Simulation summary

1. GaZn₂AgTe₄ in Pmn2₁: r2SCAN meta-GGA density 5.74 g/cm³, energy above competing phases 9 meV/atom, cohesive energy 2.66 eV/atom
2. BiRb₂CsF₆ in R3: r2SCAN meta-GGA formation energy -2.82 eV per atom
3. lead indium niobate in R3: r2SCAN meta-GGA electronic permittivity by r2SCAN 5.80
4. RbMnF5 in Immm: r²SCAN+U largest atomic moment 2.43 μB, magnetisation 0.00 T, lead of parallel spins over the best other order -6 meV per magnetic atom